Calculated properties

Mg$_2$SnO$_4$ (#74) was studied in PBEsol, where its V/N equals 11 Å3/atom.
Ti$_6$N$_2$O (#162) was studied in SevenNet-0 (machine-learned potential), where its K$_0$ equals 144 GPa.